{"compound": "orthorhombic LuAP", "method": "r2SCAN, averaged at 300 K, over all directions", "average effective mass of holes [m₀]": 3.44}
{"compound": "zinc-blende CdS", "space_group": "F-43m", "method": "r2SCAN+rVV10, averaged at 300 K", "average effective mass of holes [m₀]": 0.86, "experimental value": "CdS (phase not stated): hole mass 0.81 m_e (1.7 K, cyclotron resonance)"}
{"compound": "Sc3Al5O12", "space_group": "Ia-3d", "method": "r2SCAN, averaged at 300 K, over all directions", "average effective mass of holes [m₀]": 4.11}
{"compound": "RbAlP", "space_group": "C2/m", "method": "r2SCAN, averaged at 300 K, over all directions", "average effective mass of holes [m₀]": 0.57}
{"compound": "zinc-blende beryllium polonide", "method": "r2SCAN, averaged at 300 K, over all directions", "average effective mass of holes [m₀]": 0.37}
{"compound": "ScGaO3", "space_group": "C2/m", "method": "r2SCAN, without spin-orbit coupling, averaged at 300 K, over all directions", "average effective mass of holes [m₀]": 3.10}
{"compound": "Mg2GeSiN4", "space_group": "I-4", "method": "r2SCAN, averaged at 300 K, over all directions", "average effective mass of holes [m₀]": 2.13}
{"compound": "In6Se7", "space_group": "P21/m", "method": "r2SCAN, without spin-orbit coupling, averaged at 300 K, over all directions", "average effective mass of holes [m₀]": 0.44}